- Nb<sub>2</sub>La<sub>2</sub>N<sub>5</sub> (#12): r2SCAN ε<sub>2</sub>^inter(3 eV) 5.8, ε<sub>2</sub>^inter(5 eV) 9.2